Simulation summary

crystal  symmetry  functional  r2SCAN BTE phonon thermal conductivity κ$_{ph}$ in the direction of poorest heat conduction at 300 K [W/(m K)]  off-diagonal share of the lattice thermal conductivity at 300 K from r2SCAN Boltzmann transport [%]  mean relative phonon linewidth at 300 K (BTE, r2SCAN) [%]  ratio of κ$_L$ in the most conductive direction to that in the least conductive at 300 K (Boltzmann transport, r²SCAN)  phonon mean free path at 50% cumulative lattice thermal conductivity at 300 K (BTE, r2SCAN) [nm]  mean κ$_{lat}$ at 300 K with no phonon–isotope scattering (r2SCAN phonon BTE) [W/(m K)]
hexagonal Rb1 Te2 Y1  P6$_3$/mmc, #194  r2SCAN+rVV10  1.97  3  1.4  1.57  15.7  2.75